DFT results

Within HSE06, a near-interface interstitial H atom in the HfO<sub>2</sub>-on-GaN(0001) stack (1.3 Å into the amorphous HfO2 from interface 1, the Ga face, (0001), of GaN against HfO2, bonded to 1 O at charge +1, bonded to 2 Hf at charge -1) (remark: one site in one model; the H stays a proton, with its electrons on the stack's own atoms; this method missed its lab check) is found to have an isotropic Hf-177 hyperfine coupling of the atom with the most spin (charge state 0) of 130.9 MHz.
Within HSE06, an O vacancy with added 2 H near the interface of orthorhombic HfO2(100) on amorphous SiO2 (0.7 Å into the orthorhombic HfO2 from interface 1) (remark: one site in one model; this method missed its lab check) is found to have an isotropic Hf-177 hyperfine coupling of the atom with the most spin (charge state -1) of -46.5 MHz.
a regular Hf atom (as a self-trapping site) near the interface of HfO2/SiO2 on Si0.75Ge0.25(001) strained to Si (0.7 Å into the amorphous SiO2 from interface 2, the first interface of SiO2 with HfO2, at a site bonded to 5 O) was studied in HSE06 (remark: one site in one model; this method missed its lab check), where its isotropic Hf-177 hyperfine coupling of the atom with the most spin (charge state -1) equals 905.0 MHz.